{"formula": "wurtzite zinc oxide", "sg": "P63mc, no. 186", "case": "Cl_i defect", "xc": "HSE", "shortest Cl–O separation, defect charge +1 [angstrom]": 1.65, "shortest Cl–Zn separation, defect charge -1 [angstrom]": 2.18}
{"formula": "zircon-type hafnium silicate", "case": "Cl_i defect", "xc": "HSE", "remark": "this charge state isn't settled", "shortest Cl–O separation, defect charge +4 [angstrom]": 1.49, "shortest Cl–O separation, defect charge +1 [angstrom]": 1.81, "shortest Cl–Si separation, defect charge -1 [angstrom]": 2.23}